Computed values

5 Ti(N(CH3)2)4 + 9 SiH2Cl2 → Ti5Si3 + 6 SiHCl3 + 20 CH3NCH2 + 16 H2 (Ti5Si3 solid, all other species gaseous) was studied in RPBE//rev-vdW-DF2 (remark: this method missed its lab check, putting depositions too far uphill), where its electronic reaction energy equals 21.66 eV, its reaction free energy with each gas at 1 bar (200 °C) equals 0.15 eV, its reaction free energy with each gas at 1 bar (300 °C) equals -3.59 eV and its reaction free energy with each gas at 1 bar (400 °C) equals -7.36 eV.
the reaction Pt(MeCp)(CH3)3(g) + 26 H2O2(g) → Pt(s) + 9 CO2(g) + 34 H2O(g) was studied in rev-vdW-DF2 (remark: this method missed its lab check, putting depositions too far uphill), where its electronic reaction energy equals -81.39 eV, its reaction free energy with each gas at 1 bar (200 °C) equals -91.96 eV, its reaction free energy with each gas at 1 bar (300 °C) equals -94.06 eV and its reaction free energy with each gas at 1 bar (400 °C) equals -96.10 eV.
Within r²SCAN+rVV10//rev-vdW-DF2, the reaction Ni(CH2CHCH2)Cp(g) + 5/2 SiH2Cl2(g) → NiSi2(s) + CpH(g) + 1/2 SiCl2(g) + 3/2 C2H2(g) + H2(g) + 4 HCl(g) (remark: this method missed its lab check, putting depositions too far uphill) is found to have an electronic reaction energy of 5.99 eV, a reaction free energy with each gas at 1 bar (200 °C) of 2.78 eV, a reaction free energy with each gas at 1 bar (300 °C) of 2.18 eV and a reaction free energy with each gas at 1 bar (400 °C) of 1.58 eV.
the reaction Ni(CH2CHCH2)Cp(g) + (CH3)2NNH2(g) → Ni(s) + 8/3 CH3CHCH2(g) + 2 HCN(g) was studied in r²SCAN+rVV10//rev-vdW-DF2 (remark: this method missed its lab check, putting depositions too far uphill), where its electronic reaction energy equals 0.96 eV, its reaction free energy with each gas at 1 bar (200 °C) equals -1.57 eV, its reaction free energy with each gas at 1 bar (300 °C) equals -2.05 eV and its reaction free energy with each gas at 1 bar (400 °C) equals -2.52 eV.
the reaction Cu(P(CH3)3)Cp(g) + [Al(CH3)2Cl]2(g) → Cu(s) + AlCp(g) + Al(CH3)Cl2(g) + P(CH3)3(g) + 3 CH3(g) was studied in optB88-vdW//rev-vdW-DF2 (remark: this method missed its lab check, putting depositions too far uphill), where its electronic reaction energy equals 7.16 eV, its reaction free energy with each gas at 1 bar (200 °C) equals 4.02 eV, its reaction free energy with each gas at 1 bar (300 °C) equals 3.45 eV and its reaction free energy with each gas at 1 bar (400 °C) equals 2.89 eV.
the reaction Mo(PhMe)2(g) + 20/3 (CH3)2NNH2(g) → Mo(s) + 20/3 CH3NCH2(g) + 20/3 HCN(g) + 22/3 CH4(g) was studied in r²SCAN+rVV10//rev-vdW-DF2 (remark: this method missed its lab check, putting depositions too far uphill), where its electronic reaction energy equals 5.08 eV, its reaction free energy with each gas at 1 bar (200 °C) equals -6.56 eV, its reaction free energy with each gas at 1 bar (300 °C) equals -8.66 eV and its reaction free energy with each gas at 1 bar (400 °C) equals -10.76 eV.
Within RPBE//rev-vdW-DF2, the reaction consuming 5 Mo(CO)6(g) and 9 SiH2Cl2(g) and releasing 6 SiHCl3(g), 30 CO(g) and 6 H2(g) per Mo5Si3(s) formed (remark: this method missed its lab check, putting depositions too far uphill) is found to have an electronic reaction energy of 19.62 eV, a reaction free energy with each gas at 1 bar (200 °C) of -0.38 eV, a reaction free energy with each gas at 1 bar (300 °C) of -4.16 eV and a reaction free energy with each gas at 1 bar (400 °C) of -7.90 eV.
Within r²SCAN+rVV10//rev-vdW-DF2, the reaction W(C6H6)2(g) + 15/2 O2(g) → W(s) + C6H6(g) + 6 CO2(g) + 3 H2O(g) (remark: this method missed its lab check, putting depositions too far uphill) is found to have an electronic reaction energy of -33.16 eV, a reaction free energy with each gas at 1 bar (200 °C) of -33.89 eV, a reaction free energy with each gas at 1 bar (300 °C) of -34.09 eV and a reaction free energy with each gas at 1 bar (400 °C) of -34.29 eV.